DFT results

compound  symmetry  system  functional  calculated band gap [eV]
Ir$_2$Ta  I4$_1$/amd, tetragonal  (001) surface plane, film thickness 12.0 Å  HSE03  0.00